{"formula": "FeCo", "sg": "Cmmm", "case": "(100) slab, 5.6 Å slab", "xc": "WC", "density of states within about 0.2 eV of the Fermi level [states/eV per atom]": 1.155, "spin polarisation near the Fermi level [%]": -61.44, "largest spin moment on one atom [μB]": 2.788}
{"formula": "MoSeTe", "sg": "Cm", "case": "sheet, 2 layers", "xc": "r²SCAN+rVV10", "cleavage energy [J/m2]": 0.37}
{"formula": "SnNiO2Cl2", "sg": "Pmm2", "xc": "rev-vdW-DF2", "formation energy [eV/atom]": -1.14}
{"formula": "Sn2GeSi5", "sg": "Cm", "xc": "DFT-PBEsol", "lattice constant a [Å]": 8.072, "lattice constant b [Å]": 8.130, "lattice constant c [Å]": 5.738, "density [g/cm³]": 3.972, "mean distance to the nearest neighbour [Å]": 2.441, "mean distance from Ge to its 4 nearest neighbours [Å]": 2.477}